Relaxed structures from a DFT study of SiN(CH3)2 adsorbed on Sc/Si-terminated ScSi(010) (axes c < a < b)

They can include metastable forms and reference structures, such as a clean host or a free molecule. Learned potentials proposed many of the starting structures, and made any amorphous part.

A slab (C2H6NSc32Si33), relaxed in rev-vdW-DF2 with the first 32 atoms held:
74
Lattice="10.8048 0 0 -0.896 10.7675 0 0 0 25" pbc="T T F"
Sc 0.619 0.673 6
Sc 6.022 0.673 6
Sc 3.096 3.365 6
Sc 8.499 3.365 6
Sc 0.171 6.057 6
Sc 5.574 6.057 6
Sc 2.648 8.749 6
Sc 8.051 8.749 6
Si 3.321 0.673 6.562
Si 8.723 0.673 6.562
Si 0.395 3.365 6.562
Si 5.798 3.365 6.562
Si 2.873 6.057 6.562
Si 8.275 6.057 6.562
Si -0.053 8.749 6.562
Si 5.35 8.749 6.562
Si 4.559 2.019 8.182
Si 9.961 2.019 8.182
Si 1.634 4.711 8.182
Si 7.036 4.711 8.182
Si 4.111 7.403 8.182
Si 9.514 7.403 8.182
Si 1.186 10.095 8.182
Si 6.588 10.095 8.182
Sc 1.858 2.019 8.744
Sc 7.26 2.019 8.744
Sc 4.335 4.711 8.744
Sc 9.738 4.711 8.744
Sc 1.41 7.403 8.744
Sc 6.812 7.403 8.744
Sc 3.887 10.095 8.744
Sc 9.289 10.095 8.744
Sc 4.585 2.021 10.946
Sc 9.948 2.025 10.915
Sc 7.055 4.699 10.944
Sc 1.643 4.75 10.934
Sc 4.103 7.416 10.944
Sc 9.516 7.364 10.937
Sc 1.189 10.096 10.932
Sc 6.557 10.089 10.944
Si 9.253 10.044 11.441
Si 7.271 2.003 11.538
Si 1.891 2.071 11.457
Si 4.346 4.716 11.486
Si 9.757 4.696 11.515
Si 1.405 7.418 11.524
Si 6.813 7.399 11.489
Si 3.873 10.111 11.533
Si 0.581 0.682 12.861
Si 3.121 3.387 13.141
Si 8.041 8.732 13.142
Si 6.018 0.673 13.211
Si 8.52 3.357 13.168
Si 0.178 6.048 13.187
Si 5.579 6.057 13.157
Si 2.643 8.767 13.178
Sc 0.446 3.299 13.611
Sc 5.806 3.376 13.586
Sc 2.881 6.066 13.582
Sc 8.279 6.052 13.577
Sc 5.348 8.741 13.581
Sc -0.065 8.81 13.63
Sc 3.225 0.706 13.692
Sc 8.816 0.656 13.729
Si 0.717 0.447 15.168
N 9.766 0.83 15.834
H 9.983 2.951 15.954
H 8.419 9.553 16.191
C 9.662 2.101 16.576
C 8.377 10.515 16.718
H 8.612 2.295 16.859
H 7.33 10.715 17.01
H 10.282 2.086 17.492
H 8.984 10.44 17.641
